Calculations on the (10-11) surface of CdCo2F6 (P-31m) (13.2 Å film) with r²SCAN yield a largest spin moment on one atom of 2.691 μB. Calculations on the (010) surface of PdIn2 (Fddd) (12.3 Å film) with HSE06 (remark: doubtful: it includes the strain energy of another functional's geometry) yield a surface energy of 0.79 J/m². Calculations on Sr2Bi2O5 (Pnma) with PBEsol yield a volume of 18.6 Å³ per atom. Calculations on the Nb-W-Mo compound Nb$_4$W$_5$Mo (P4/mmm) with WC yield a density of states within about 0.4 eV of the Fermi level of 0.582 states/eV per atom. With r²SCAN, we obtain for the (100) face of Ta-Sn compound Ta$_8$Sn (I4/mmm) (14.7 Å film) a work function of 4.06 eV. Calculations on Ge1 Si3 (Pmmn) with LDA yield a volume of 20.3 Å³ per atom. Calculations on Nb3Co (Pm-3n) with r²SCAN+rVV10 yield a density of states within about 0.4 eV of the Fermi level of 0.930 states/eV per atom. Calculations on Mg5STe4 (I-4m2) with PBEsol yield an elastic constant C13 of 34.61 GPa, an elastic constant C33 of 42.66 GPa, an elastic constant C44 of 17.03 GPa, a Poisson's ratio (Hill average) of 0.359, a longitudinal speed of sound in a polycrystal of 3.936 km/s and a transverse speed of sound in a polycrystal of 1.843 km/s.